thermal ALD of IrAl on Al/Ir-terminated IrAl(110) using IrH(PF3)4, AlI3 and H2 in sequence, doses: 10 Pa for 2 s then 100 Pa for 10 s then 100 Pa for 10 s, with 5 s purges
functional: a mean-field microkinetic model on RPBE//rev-vdW-DF2 (worse than guessing on published processes)
remark: this model missed its lab check; growth from the precursor alone may be false; no growth of IrAl; that may be false, as this functional puts deposition too far uphill
net Al growth per cycle at 400 °C: 0.00 atoms/nm²
net Ir growth per cycle at 400 °C: 0.00 atoms/nm²

thermal ALD Al3Ta film deposited on the Al-terminated Al3Ta(110) substrate by dosing Ta(CH3O)5 before Al(CH3CH(CH2)CH3)3 in each cycle, doses: 10 Pa for 2 s then 100 Pa for 10 s, with 5 s purges
functional: a mean-field microkinetic model on RPBE//rev-vdW-DF2 (worse than guessing on published processes)
remark: this model missed its lab check; the model has no sink for the precursor's carbon, so any that stays limits growth; saturation is unsure, as dense layers rebuild the surface; no growth of Al3Ta, with solid Ta2C favoured; that may be false, as this functional puts deposition too far uphill
net Al growth per cycle at 100 °C: 0.00 atoms/nm²
net Ta growth per cycle at 100 °C: 0.00 atoms/nm²

ABC-type thermal ALD of Al3Sc on Al/Sc-terminated Al3Sc(111) (A = Sc(Me-amd)3, B = Al(CH3)2Cl, C = H2), doses: 10 Pa for 2 s then 100 Pa for 10 s then 100 Pa for 10 s, with 5 s purges, Me-amd: N,N'-dimethylacetamidinate
functional: a mean-field microkinetic model on rev-vdW-DF2 (worse than guessing on published processes)
remark: this model missed its lab check; the precursor already loosens a ligand as it lands; the model has no sink for the precursor's carbon, so any that stays limits growth; saturation is unsure, as dense layers rebuild the surface; no growth of Al3Sc, with solid AlN favoured; that may be false, as this functional puts deposition too far uphill; the co-reactant alone keeps depositing its own metal; not yet steady
net Al growth per cycle at 300 °C: 0.032 atoms/nm²
net Sc growth per cycle at 300 °C: 0.011 atoms/nm²

Co(acac)3/AlI3/H2 thermal ALD process for CoAl on Al/Co-terminated CoAl(110), doses: 10 Pa for 2 s then 100 Pa for 10 s then 100 Pa for 10 s, with 5 s purges, acac: acetylacetonate
functional: a mean-field microkinetic model on RPBE//rev-vdW-DF2 (worse than guessing on published processes)
remark: this model missed its lab check; the model has no sink for the precursor's carbon, so any that stays limits growth; no growth of CoAl; that may be false, as this functional puts deposition too far uphill
net Al growth per cycle at 400 °C: -0.028 atoms/nm²
net Co growth per cycle at 400 °C: -0.028 atoms/nm²

thermal ALD of RhAl on Al/Rh-terminated RhAl(110) from Rh(acac)(CO)2, then Al(N(CH3)2)3, then H2, doses: 10 Pa for 2 s then 100 Pa for 10 s then 100 Pa for 10 s, with 5 s purges, acac: acetylacetonate
functional: a mean-field microkinetic model on r²SCAN+rVV10//rev-vdW-DF2 (worse than guessing on published processes)
remark: this model missed its lab check; the model has no sink for the precursor's carbon, so any that stays limits growth; saturation is unsure, as dense layers rebuild the surface; self-limited growth, with solid Al2O3 favoured
net Al growth per cycle at 300 °C: 2.7 atoms/nm²
net Rh growth per cycle at 300 °C: 2.7 atoms/nm²

thermal ALD of RuAl on Al-terminated RuAl(100) from Ru(Me-amd)2(CO)2, then Al(C2H5)3, doses: 10 Pa for 2 s then 100 Pa for 10 s, with 5 s purges, Me-amd: N,N'-dimethylacetamidinate
functional: a mean-field microkinetic model on r²SCAN+rVV10//rev-vdW-DF2 (worse than guessing on published processes)
remark: this model missed its lab check; depends on steps whose barriers are unknown; growth from the precursor alone may be false; the precursor already loosens a ligand as it lands; the model has no sink for the precursor's carbon, so any that stays limits growth; no growth of RuAl, with solid C favoured; that may be false, as this functional puts deposition too far uphill
net Al growth per cycle at 100 °C: 0.00 atoms/nm²
net Ru growth per cycle at 100 °C: 0.00 atoms/nm²

thermal ALD of TiAl on Al-terminated γ-TiAl(110) from Ti(CH3CH(CH3)O)4, then Al(N(CH3)2)3, then H2, doses: 10 Pa for 2 s then 100 Pa for 10 s then 100 Pa for 10 s, with 5 s purges
functional: a mean-field microkinetic model on RPBE//rev-vdW-DF2 (worse than guessing on published processes)
remark: this model missed its lab check; the model has no sink for the precursor's carbon, so any that stays limits growth; saturation is unsure, as dense layers rebuild the surface; no growth of TiAl, with solid TiC favoured; that may be false, as this functional puts deposition too far uphill
net Al growth per cycle at 100 °C: 0.00 atoms/nm²
net Ti growth per cycle at 100 °C: 0.00 atoms/nm²
net Al growth per cycle at 300 °C: 0.00 atoms/nm²
net Ti growth per cycle at 300 °C: 0.00 atoms/nm²

thermal ALD of NiAl on Al/Ni-terminated NiAl(110) from Ni(EtCp)2, then Al(CH3)3, doses: 10 Pa for 2 s then 100 Pa for 10 s, with 5 s purges
functional: a mean-field microkinetic model on rev-vdW-DF2 (worse than guessing on published processes)
remark: this model missed its lab check; growth from the precursor alone may be false; the model has no sink for the precursor's carbon, so any that stays limits growth; no growth of NiAl, with solid C favoured; that may be false, as this functional puts deposition too far uphill; the precursor alone deposits more if its residues can form a compound; not yet steady
net Al growth per cycle at 400 °C: 0.093 atoms/nm²
net Ni growth per cycle at 400 °C: 0.00 atoms/nm²

thermally activated (plasma-free) ALD of Al3Ti on Al3Ti(110) with Al termination, exposures in the order TiF4, AlCl3, H2, doses: 10 Pa for 2 s then 100 Pa for 10 s then 100 Pa for 10 s, with 5 s purges
functional: a mean-field microkinetic model on r²SCAN+rVV10//rev-vdW-DF2 (worse than guessing on published processes)
remark: this model missed its lab check; saturation is unsure, as dense layers rebuild the surface; no growth of Al3Ti; that may be false, as this functional puts deposition too far uphill; the amount may depend on the film's assumed reach
net Al growth per cycle at 300 °C: 0.00 atoms/nm²
net Ti growth per cycle at 300 °C: 0.00 atoms/nm²

thermal ALD of CuAl2 on Al-terminated θ-CuAl2(001) from [CuCl]3, then Al(CH3)2Cl, then H2, doses: 10 Pa for 2 s then 100 Pa for 10 s then 100 Pa for 10 s, with 5 s purges
functional: a mean-field microkinetic model on optB88-vdW//rev-vdW-DF2 (worse than guessing on published processes)
remark: this model missed its lab check; growth from the precursor alone may be false; saturation is unsure, as dense layers rebuild the surface; self-limited growth, off the film's composition, with solid C favoured
net Al growth per cycle at 300 °C: 0.65 atoms/nm²
net Cu growth per cycle at 300 °C: 5.4 atoms/nm²
net Al growth per cycle at 400 °C: 0.26 atoms/nm²
net Cu growth per cycle at 400 °C: 0.25 atoms/nm²